Computed values

Mg₃YRhNi₇ intermetallic in Cm, #8, cadmium replacing magnesium (next to 1 Mg, 9 Ni, 3 Rh and 3 Y), 1 in 9 by AM05 -> DOS near EF (about ±0.4 eV) 0.954 states/eV per atom
tantalum telluride TaTe₃ in P2₁/m, #11, neutral tantalum vacancy (site 1 of 2), 32-atom cell, Ta-rich by r²SCAN+D3(BJ) -> ΔEf 2.66 eV
Mn₆Ge₂P in P-62m, #189, neutral germanium vacancy, 27-atom cell by DFT-r2SCAN -> average outward movement of the atoms coordinating the defect site -0.007 Å, largest displacement magnitude among host-lattice atoms 0.104 Å
MgNi2P2 in I4/mmm, (100) surface, 9.6 Å film by DFT-PBEsol -> surface formation energy 1.24 J/m^2